Computed values

one H2 molecule on free-standing graphene with a 16-atom hole (four rings, fused as in pyrene) whose 10 rim atoms are replaced by O; r2SCAN+rVV10 (remark: r2SCAN+rVV10 missed its lab check on the few such cases measured); adsorption energy at the physisorption minimum (negative for binding) -0.035 eV; activation energy for permeation from the physisorbed state 0.013 eV
InAs(110) clean surface, reaction InCH3(g) → InCH3* (adsorption of a growth species), surface cell area 1.57 nm²; RPBE//r2SCAN+rVV10 (remark: not checked against measurements); ΔE$_{ads}$ (negative when energetically favorable) -1.00 eV
B adatom on the stepped Ru(10$\bar{1}$5) surface, 1.0 B atoms per nm², energetically preferred site; RPBE on rescaled rev-vdW-DF2 geometries (remark: the same calculation in rev-vdW-DF2 missed its lab check on pure metals); B adsorbate formation energy relative to BH$_3$(g) less 3/2 H$_2$(g) (negative means exothermic) -1.59 eV